{"formula": "CuUBr6", "sg": "C2", "xc": "r2SCAN+rVV10", "valence-band effective DOS at room temperature [cm^-3]": 4.8e+20, "VB1–VB2 splitting in the spin channel of the VBM [eV]": 0.35, "energy separation between the spin-up and spin-down valence-band maxima [eV]": 0.05}
{"formula": "CsMgTiI6", "sg": "C2", "xc": "r2SCAN+U+rVV10", "valence-band effective DOS at room temperature [cm^-3]": 2.7e+20, "VB1–VB2 splitting in the spin channel of the VBM [eV]": 0.37, "energy separation between the spin-up and spin-down valence-band maxima [eV]": 0.38}
{"formula": "Mg2MnNpO8", "sg": "Cmmm", "xc": "r2SCAN meta-GGA", "valence-band effective DOS at room temperature [cm^-3]": 1.9e+20, "VB1–VB2 splitting in the spin channel of the VBM [eV]": 0.02, "energy separation between the spin-up and spin-down valence-band maxima [eV]": 0.15}
{"formula": "LiTlNpBr5", "sg": "C2/c", "xc": "r2SCAN+rVV10", "valence-band effective DOS at room temperature [cm^-3]": 2.6e+20, "VB1–VB2 splitting in the spin channel of the VBM [eV]": 0.01, "energy separation between the spin-up and spin-down valence-band maxima [eV]": 1.67}
{"formula": "C6H4Cl2CoN2", "sg": "Pnma", "xc": "r2SCAN+rVV10", "valence-band effective DOS at room temperature [cm^-3]": 8.4e+20, "VB1–VB2 splitting in the spin channel of the VBM [eV]": 0.00, "energy separation between the spin-up and spin-down valence-band maxima [eV]": 0.28}
{"formula": "Mn(CO3)2", "sg": "R-3", "xc": "r2SCAN+U+rVV10", "valence-band effective DOS at room temperature [cm^-3]": 7.1e+20, "VB1–VB2 splitting in the spin channel of the VBM [eV]": 0.17, "energy separation between the spin-up and spin-down valence-band maxima [eV]": 0.11}
{"formula": "Co6OF11", "sg": "Cm", "xc": "r2SCAN+U", "valence-band effective DOS at room temperature [cm^-3]": 1.3e+21, "VB1–VB2 splitting in the spin channel of the VBM [eV]": 0.04, "energy separation between the spin-up and spin-down valence-band maxima [eV]": 0.07}
{"formula": "V6O7F5", "sg": "P1", "xc": "r2SCAN+U", "valence-band effective DOS at room temperature [cm^-3]": 1.6e+20, "VB1–VB2 splitting in the spin channel of the VBM [eV]": 0.12, "energy separation between the spin-up and spin-down valence-band maxima [eV]": 2.16}
{"formula": "LiTl3Cr2Cl9", "sg": "P-3m1", "xc": "r2SCAN+U", "valence-band effective DOS at room temperature [cm^-3]": 1.6e+20, "VB1–VB2 splitting in the spin channel of the VBM [eV]": 1.31, "energy separation between the spin-up and spin-down valence-band maxima [eV]": 1.80}
{"formula": "Cs4(O2)6Cl", "sg": "Im-3", "xc": "r2SCAN meta-GGA", "valence-band effective DOS at room temperature [cm^-3]": 1.2e+20, "VB1–VB2 splitting in the spin channel of the VBM [eV]": 0.00, "energy separation between the spin-up and spin-down valence-band maxima [eV]": 0.42}
{"formula": "SrPaMo2O8", "sg": "I-4", "xc": "r2SCAN+U", "valence-band effective DOS at room temperature [cm^-3]": 6e+20, "VB1–VB2 splitting in the spin channel of the VBM [eV]": 0.08, "energy separation between the spin-up and spin-down valence-band maxima [eV]": 2.26}
{"formula": "KCu4(PO4)3", "sg": "P-1", "xc": "r2SCAN meta-GGA", "valence-band effective DOS at room temperature [cm^-3]": 1e+21, "VB1–VB2 splitting in the spin channel of the VBM [eV]": 0.00, "energy separation between the spin-up and spin-down valence-band maxima [eV]": 0.13}
{"formula": "SrMg30CoO32", "sg": "P4/mmm", "xc": "r2SCAN+U", "valence-band effective DOS at room temperature [cm^-3]": 1.9e+20, "VB1–VB2 splitting in the spin channel of the VBM [eV]": 0.82, "energy separation between the spin-up and spin-down valence-band maxima [eV]": 0.33}
{"formula": "Ni(H2PO4)2·2H2O", "sg": "P21/c", "xc": "r2SCAN+U+rVV10", "valence-band effective DOS at room temperature [cm^-3]": 3.4e+20, "VB1–VB2 splitting in the spin channel of the VBM [eV]": 0.07}
{"formula": "Rb2KTiCl6", "sg": "Immm", "xc": "r2SCAN+U+rVV10", "valence-band effective DOS at room temperature [cm^-3]": 1.3e+20, "VB1–VB2 splitting in the spin channel of the VBM [eV]": 1.81, "energy separation between the spin-up and spin-down valence-band maxima [eV]": 1.83}
{"formula": "Ni5O4(AsO4)2", "sg": "C2", "xc": "r2SCAN+U", "valence-band effective DOS at room temperature [cm^-3]": 3.8e+20, "VB1–VB2 splitting in the spin channel of the VBM [eV]": 0.63, "energy separation between the spin-up and spin-down valence-band maxima [eV]": 0.52}